Simulation summary

Task: estimate the r2SCAN+rVV10 with HSE06 band edges result for the NaF(110)/TiN(001) interface.
Answer: electron barrier height 1.61 eV

Q: What does r2SCAN+rVV10 with HSE06 band edges give for the NiAl(110) [Pm-3m]/NiO(100) [Fm-3m] interface (remark: this method failed a lab check: a barrier's change between two metals on one substrate)?
A: The electron barrier height is 2.54 eV and the hole barrier height is 2.08 eV.

Q: What does r2SCAN+rVV10 with HSE06 band edges give for the Ru(10-11) [P63/mmc]/ZrO2(110) [P21/c] interface (remark: this method failed a lab check: a barrier's change between two metals on one substrate)?
A: The electron barrier height is 1.90 eV and the hole barrier height is 3.30 eV.

Q: What does r2SCAN with hybrid band edges give for amorphous Ti0.8Be0.2O1.8 on 4H-SiC (remark: a learned potential made the glass; this method failed a lab check: barrier for electrons)?
A: The conduction band offset ΔEc (positive if lower in 4H-SiC) is -0.325 eV.

Task: estimate the r2SCAN with HSE06 band edges result for TaC on GaAs(001) (remark: this method failed a lab check: a barrier's change between two contacts on one III–V crystal; this method failed a lab check: a barrier's change between two nitrides or other such compounds on Si or Ge).
Answer: electron barrier height 0.45 eV and hole barrier height 0.78 eV

Task: estimate the r2SCAN with HSE06 band edges result for a MoRh3 contact to 6H-SiC(0001) (remark: this method failed its lab check).
Answer: electron barrier height 1.70 eV and hole barrier height 1.21 eV

Q: What does HSE06 give for interfacial antimony impurity on silicon lattice sites, ZrSi(001) on Si(111) (areal density 1.95 × 10¹⁴ cm⁻²) (remark: the Fermi level reaches a band edge; an idealized interface; the same calculation in r2SCAN failed its lab check)?
A: The n-type Schottky barrier ΦBn is 0.03 eV and the barrier height for hole injection from the contact is 1.12 eV.

Q: What does r2SCAN+rVV10 with HSE06 band edges give for the polar orthorhombic hafnia-structured ZrO2(100)/CoAl(110) interface?
A: The electron barrier height is 1.63 eV.

Q: What does r2SCAN with HSE06 band edges give for IrSn2 on AlGaAs2(001) (remark: this method failed its lab check)?
A: The electron barrier height is 1.00 eV and the hole barrier height is 0.74 eV.

Task: estimate the r2SCAN with HSE06 band edges result for a VIr3 contact to AlAs(001) (remark: this method failed its lab check).
Answer: electron barrier height 0.67 eV and hole barrier height 1.32 eV

Task: estimate the r2SCAN with HSE06 band edges result for VSi2 on 4H-SiC(0001) (remark: this method failed its lab check).
Answer: electron barrier height 1.40 eV and hole barrier height 1.73 eV

Q: What does r2SCAN with HSE06 band edges give for a Tm contact to AlGaAs2(110) (remark: this method failed a lab check: a barrier's change between two contacts on one III–V crystal; this method failed a lab check: a barrier's change between two nitrides or other such compounds on Si or Ge; 4f levels left out)?
A: The electron barrier height is 0.74 eV and the hole barrier height is 1.00 eV.